Compound & Symmetry & Case & Theory & Result \\
\hline
Ta8Hg & I4/mmm & +0.8% uniaxial strain along [110] & r2SCAN & calculated band gap 0.00 eV \\
Sc$_{3}$Zr$_{3}$MnSb$_{2}$ & #189 & external pressure of 2 GPa & PBEsol & volume 20.6 Å³/atom \\
Co$_{4}$PdPt$_{3}$ & #187 & - & PBEsol+DMFT & largest lasting moment of a d shell in the paramagnet 1.542 μB; largest instantaneous moment of a d shell 1.876 μB; mass enhancement of the quasiparticles 3.689 \\
Pb$_{5}$HgS$_{6}$ & #12 & +1.6% biaxial strain parallel to (001) & PBEsol & calculated smallest direct gap 0.691 eV \\
Au$_{3}$TaSe$_{4}$ & #46 & - & PBEsol & formation energy -0.14 eV/atom \\
La$_{5}$P$_{4}$Sb & #12 & +1% biaxial strain parallel to (001) & PBEsol & calculated band gap 0.00 eV \\
Ba$_{2}$MgS$_{2}$Br$_{2}$ & #139 & +1.2% biaxial strain parallel to (001) & WC & volume 29.2 Å³/atom \\
Ni8N & Fm-3m & spins ferromagnetic & TASK & magnetic moment 0.49 μB/atom \\